{"formula": "amorphous Ga-Zn oxide (Ga:Zn = 2:1)", "case": "Ga atom (bonded to 4 O; 3.15 Å from the defect) at an O vacancy holding one H (charge +1; as H on metal; the missing O was bonded to 2 Ga and 1 Zn; nearest metals Ga at 1.7 Å, Zn at 3.0 Å, Ga at 3.0 Å, Ga at 3.2 Å and Ga at 3.5 Å)", "xc": "LAK on r2SCAN geometries", "remark": "such values missed their lab check; a learned potential made the glass; includes a lasting rearrangement of the glass", "quadrupole coupling C_Q of ⁷¹Ga [MHz]": 15.7}
{"formula": "amorphous In-Ga oxide (In:Ga = 2:1)", "case": "O atom (bonded to 4 In; 3.33 Å from the defect) at an O vacancy holding two H (charge +2; as one H on metal and a hydroxyl; the missing O was bonded to 1 In and 2 Ga; nearest metals Ga at 2.0 Å, Ga at 2.1 Å, In at 2.4 Å, In at 3.0 Å and Ga at 3.7 Å)", "xc": "HSE06 on r2SCAN geometries", "remark": "such values missed their lab check; a learned potential made the glass", "quadrupole coupling C_Q of ¹⁷O [MHz]": -2.44}